Simulation summary

Sr2Mn2CP2 (space group C2/m)
functional: PBEsol
average volume per atom: 17.3 Å³/atom